Simulation summary

r²SCAN gives In2Cu2Pd3Ni (C2/m, no. 12) a calculated band gap of 0.00 eV.

DD-r2SCANH with spin-orbit coupling predicts that VNbO5 (P4/n, no. 85) has a calculated band gap of 3.87 eV.

HSE gives Lu2Ac3Al3O12 (Ia-3d) a calculated band gap of 4.77 eV.

HSE predicts that MoSb2O14S2 (R-3, no. 148) has a calculated band gap of 3.50 eV.

HSEsol predicts that PaYO4 (C2/m, no. 12) has a calculated band gap of 4.53 eV.

r²SCAN predicts that Ca3PI3 (I4_132, no. 214) has a calculated band gap of 2.48 eV.

HSE gives Be3AlAsTe3 (P3m1) a calculated band gap of 2.48 eV.

HSE predicts that K2PdAs2S5 (Cmcm) has a calculated band gap of 1.94 eV.